Q: What does r²SCAN+D4 give for WTe2O7 (Pmn21)?
A: The atomic volume is 15.7 A^3/atom.

Q: What does r2SCAN give for Bi3TeO7 (C2221)?
A: The magnetic moment is 0.00 μ_B/atom.